Formula  Space group  System  Theory  Remark  Result
Pt3SSe2Te3  Cm  2D form, number of layers: 2  r2SCAN+rVV10  -  mean distance to the nearest neighbour 2.557 Å; height between the outermost atoms 8.045 Å; mean spacing of the layers 5.227 Å
lanthanum titanium trioxide(001) surface  C2/m  11.7 Å thick layer  r2SCAN meta-GGA  -  mean distance to the nearest neighbour 1.978 Å; distance between the film's outermost nuclei 9.699 Å; shortest distance between two atoms 1.775 Å
HfTiSi  Pnma  (010) surface, 3.6 Å film  r2SCAN meta-GGA  -  mean distance to the nearest neighbour 2.576 Å; distance between the film's outermost nuclei 2.022 Å; shortest distance between two atoms 2.551 Å
TiV2N(100) surface  P4/nmm  9.0 Å thick layer  r2SCAN meta-GGA  -  mean distance to the nearest neighbour 2.092 Å; distance between the film's outermost nuclei 7.383 Å; shortest distance between two atoms 1.858 Å
BaSrSi(110) surface  F-43m  10.9 Å thick layer  r2SCAN meta-GGA  -  mean distance to the nearest neighbour 3.242 Å; distance between the film's outermost nuclei 8.599 Å; shortest distance between two atoms 3.126 Å
AlTiSiN  P63mc  (10-10) surface, 7.4 Å film  r2SCAN meta-GGA  doubtful: the cells may differ in a second way, such as a distortion that only some of them made, so their differences needn't come from the stated change  mean distance to the nearest neighbour 2.076 Å; shortest distance between two atoms 1.756 Å
W7Ag(100) surface  Cmmm  4.7 Å thick layer  r2SCAN meta-GGA  -  mean distance to the nearest neighbour 2.582 Å; distance between the film's outermost nuclei 3.934 Å; shortest distance between two atoms 2.466 Å
GeSi5C2(11-20) surface  P3m1  6.7 Å thick layer  r2SCAN meta-GGA  -  mean distance to the nearest neighbour 1.987 Å; distance between the film's outermost nuclei 6.555 Å; shortest distance between two atoms 1.810 Å
LaNiSb(11-20) surface  P63/mmc  6.5 Å thick layer  r2SCAN meta-GGA  -  mean distance to the nearest neighbour 2.685 Å; distance between the film's outermost nuclei 4.690 Å; shortest distance between two atoms 2.437 Å
HfTiVSe6  Cm  sheet, 1 layer  r2SCAN+D3(BJ)  -  mean distance to the nearest neighbour 2.552 Å; height between the outermost atoms 3.183 Å; lattice constant a 3.572 Å; lattice constant b 18.51 Å
Sr3SSe2(010) surface  Immm  9.2 Å thick layer  HSE06 hybrid DFT  -  mean distance to the nearest neighbour 3.053 Å; distance between the film's outermost nuclei 6.287 Å; shortest distance between two atoms 2.998 Å
Hf3ZrBi2As2(11-20) surface  P3m1  7.8 Å thick layer  r2SCAN meta-GGA  -  mean distance to the nearest neighbour 2.693 Å; distance between the film's outermost nuclei 6.648 Å; shortest distance between two atoms 2.562 Å
NpAsTe(100) surface  P4/nmm  6.1 Å thick layer  GGA-PBEsol  -  mean distance to the nearest neighbour 2.925 Å; distance between the film's outermost nuclei 4.208 Å; shortest distance between two atoms 2.764 Å
CdSnAsSb  Cc  (010) surface, 17.9 Å film  r2SCAN meta-GGA  -  mean distance to the nearest neighbour 2.674 Å; distance between the film's outermost nuclei 16.52 Å; shortest distance between two atoms 2.521 Å
TaS5  P21/m  2D form, number of layers: 2  r2SCAN+D3(BJ)  -  mean distance to the nearest neighbour 2.162 Å; height between the outermost atoms 10.45 Å; mean spacing of the layers 6.264 Å
Ca2Au2Al(100) surface  C2/c  9.8 Å thick layer  r2SCAN meta-GGA  -  mean distance to the nearest neighbour 2.765 Å; distance between the film's outermost nuclei 8.138 Å; shortest distance between two atoms 2.584 Å
In5NP2Sb2(11-20) surface  R3m  6.3 Å thick layer  r2SCAN meta-GGA  -  mean distance to the nearest neighbour 2.503 Å; distance between the film's outermost nuclei 5.337 Å; shortest distance between two atoms 2.083 Å
chromium diphosphide(100) surface  C2/m  17.6 Å thick layer  r2SCAN meta-GGA  -  mean distance to the nearest neighbour 2.301 Å; distance between the film's outermost nuclei 16.00 Å; shortest distance between two atoms 2.188 Å
Na3BrI2(110) surface  I4/mmm  6.3 Å thick layer  HSE06 hybrid DFT  -  mean distance to the nearest neighbour 3.021 Å; distance between the film's outermost nuclei 3.531 Å; shortest distance between two atoms 2.892 Å
Nb2VMo(110) surface  Fm-3m  6.7 Å thick layer  r2SCAN meta-GGA  -  mean distance to the nearest neighbour 2.719 Å; distance between the film's outermost nuclei 4.467 Å; shortest distance between two atoms 2.691 Å
BaAuZnIn  R3m  (11-20) surface, 11.4 Å film  r2SCAN meta-GGA  -  mean distance to the nearest neighbour 2.847 Å; distance between the film's outermost nuclei 10.02 Å; shortest distance between two atoms 2.598 Å
Ca6S5(010) surface  C2/m  17.9 Å thick layer  HSE06 hybrid DFT  -  mean distance to the nearest neighbour 2.793 Å; distance between the film's outermost nuclei 16.03 Å; shortest distance between two atoms 2.745 Å
Pb3SeTe2(010) surface  C2/c  6.7 Å thick layer  r2SCAN meta-GGA  -  mean distance to the nearest neighbour 3.068 Å; distance between the film's outermost nuclei 4.588 Å; shortest distance between two atoms 2.995 Å
RhCu5(100) surface  Cmmm  7.3 Å thick layer  r2SCAN meta-GGA  -  mean distance to the nearest neighbour 2.493 Å; distance between the film's outermost nuclei 5.490 Å; shortest distance between two atoms 2.473 Å
SrSn2Se3(10-10) surface  P-3m1  3.7 Å thick layer  GGA-PBEsol  -  mean distance to the nearest neighbour 2.658 Å; distance between the film's outermost nuclei 2.288 Å; shortest distance between two atoms 2.540 Å
VPt2SSe5  Cm  sheet, 2 layers  r2SCAN+D3(BJ)  -  mean distance to the nearest neighbour 2.431 Å; height between the outermost atoms 8.886 Å; mean spacing of the layers 5.762 Å
Sc3Rh2Pt(101) surface  P4/mmm  9.1 Å thick layer  r2SCAN meta-GGA  -  mean distance to the nearest neighbour 2.660 Å; distance between the film's outermost nuclei 7.841 Å; shortest distance between two atoms 2.565 Å
TaRu6Ga5  Cmmm  (010) surface, 12.8 Å film  r2SCAN meta-GGA  -  mean distance to the nearest neighbour 2.586 Å; distance between the film's outermost nuclei 10.76 Å; shortest distance between two atoms 2.560 Å
Ba4PdCuZn2(11-20) surface  P-6m2  8.9 Å thick layer  r2SCAN meta-GGA  -  mean distance to the nearest neighbour 2.863 Å; distance between the film's outermost nuclei 6.893 Å; shortest distance between two atoms 2.446 Å
Ni3Sn  P63/mmc  (0001) surface, 8.4 Å film  r2SCAN meta-GGA  -  mean distance to the nearest neighbour 2.518 Å; distance between the film's outermost nuclei 6.675 Å; shortest distance between two atoms 2.486 Å
WMoGe2Si2  Amm2  (010) surface, 6.9 Å film  r2SCAN meta-GGA  -  mean distance to the nearest neighbour 2.529 Å; distance between the film's outermost nuclei 5.010 Å; shortest distance between two atoms 2.499 Å
CrZn4(110) surface  I4/m  8.4 Å thick layer  r2SCAN meta-GGA  -  mean distance to the nearest neighbour 2.584 Å; distance between the film's outermost nuclei 7.188 Å; shortest distance between two atoms 2.558 Å